Computed values

* Rb2KCrF6 in Fm-3m: AM05 maximum local spin moment 2.753 Bohr magnetons